DFT results

OH/H-terminated Ge(100)-(2×1) (one of each per dimer, all OH on one side of the row), etch step (*Ge)2(*GeH)Ge(OH) + HCl(g) → (*Ge)2(*GeH)GeCl + H2O(g) (HCl replacing OH), at the Ge that starts bonded to O at 1.80, Ge at 2.44, Ge at 2.45 and Ge at 2.52 Å, whose 1.80 Å bond breaks, 1.28 nm² cell by HSE06-D3(BJ)//r2SCAN+rVV10 with a ωB97M-V cluster correction (remark: not checked against measurements) → reaction energy from separated reactants to separated products -0.62 eV, reaction energy from separated reactants to adsorbed products -1.21 eV, energy required to desorb the volatile reaction product 0.58 eV
4H-SiC (space group P63mc), interstitial C next to interstitial O, 4H polytype, charge 0, C1 symmetry, local vibrational mode: the 6th highest of 6, in a phonon gap by r²SCAN (remark: its lab check passed, but had no case like this) → Δω_harm (²⁸Si→³⁰Si, one Si at 1.72 Å from defect C) -4.0 cm-1